Computed values

formula  space group  functional  heat of formation [eV/atom]
ordered CaBr1.5Cl0.5  Pm  PET-OMat-S (machine-learned potential)  -2.28
InGaNAs  R3m  DFT-LDA  -0.21